- Rh(111) (clean surface), Si atom (bonded to O and 3 C) of intact adsorbed SiMe3(OH), coverage 1.01 per nm²: PBEsol ΔSCF on r2SCAN+rVV10 geometries (remark: its lab check passed, but had no case like this; the hole is probably overscreened in this small cell) core-level Si 2p3/2 binding energy (from the Fermi level, calibrated to one measured line) 100.92 eV
- TiAl<sub>3</sub> (titanium trialuminide) (I4/mmm), D022 structure, in tension along [110], other stresses relaxed: RPBE (remark: not checked against measurements) engineering tensile strain at the peak stress 17.5 %
- HfZrO4 (Pc), Ga on Hf's site next to W on Hf's site, polar orthorhombic phase, Hf and Zr in alternate (001) planes, charge 0, spin 1/2, about C1 symmetry, nucleus: W with 7 O at 1.89 to 2.28 Å, part of the defect and with the most spin: PBEsol on HSE06 geometries net spin on the atom (in its Voronoi cell) 0.677 electrons
- amorphous oxide of Ga and Zn in the atomic ratio 1:1, Ga atom (bonded to 5 O; 3.26 Å from the defect) at an O vacancy holding one H (charge -1; as H on metal; the missing O was bonded to 1 Ga and 3 Zn; nearest metals Zn at 1.7 Å, Zn at 1.9 Å, Ga at 2.2 Å, Zn at 2.6 Å and Ga at 3.2 Å): r2SCAN (remark: not checked against measurements; a learned potential made the glass; metals trap two of the electrons; without the cell's charged background, about 0.2 eV higher per unit of positive charge; with the core hole its sign may differ) initial-state Ga 1s binding-energy shift (relative to its element's mean in the defect-free film) -0.44 eV, initial-state Ga 1s binding-energy shift (relative to the same atom without the defect) -0.35 eV
- SiO<sub>2</sub>/GaN structure with polar interfaces, N atom (bonded to 3 Ga at 1.93 to 1.98 Å and 1 Ge at 1.99 Å; bonded to the added Ge; 1.4 Å into the GaN from the interface at the Ga face (0001) of GaN) at a Ga dangling bond (backed by three N) with Ge in place of the Ga (charge 0; 0.4 Å into the GaN from the interface at the Ga face (0001) of GaN) in a stack: PBEsol ΔSCF on HSE06 geometries (remark: atoms' shifts narrowly missed their lab check; one small model of the interface) core-level N 1s binding-energy shift (relative to the mean line inside the GaN without the defect) -0.43 eV, initial-state part of the N 1s shift (relative to the mean line inside the GaN without the defect) -0.37 eV, final-state (screening) part of the N 1s shift (relative to the mean line inside the GaN without the defect) -0.06 eV
- 4-layer stack of WSi2N4 in AbBcBbA BcCaCcB CaAbAaC BcCaCcB stacking, sites lettered from the bottom, anions in capitals: r2SCAN+rVV10 spacing between the facing atomic planes of layers 1 and 2 (from the bottom) 2.996 Å, spacing between the facing atomic planes of layers 2 and 3 (from the bottom) 2.992 Å, spacing between the facing atomic planes of layers 3 and 4 (from the bottom) 2.996 Å
- reaction GaCl<sub>2</sub>(NiPr<sub>2</sub>)(g) + e⁻ → GaCl(NiPr<sub>2</sub>)⁺(g) + Cl(g) + 2e⁻: ωB97M-V//ωB97X-D3(BJ) (remark: not checked against measurements) thermochemical threshold energy at 0 K 10.84 eV
- one rhenium atom on an unsupported 1T-phase HfSe<sub>2</sub> monolayer with one selenium vacancy on the upper side: RPBE on r2SCAN+rVV10 geometries (remark: the same calculation in r2SCAN+rVV10 missed its lab check) binding energy (at its deepest site, against the free atom, positive if bound) 4.01 eV, energy relative to the free atom (at the transition state for passing through) -2.66 eV, energy relative to an adatom on the pristine sheet (at its deepest site) -0.76 eV, energy relative to an adatom on the pristine sheet (at the transition state for passing through) 0.60 eV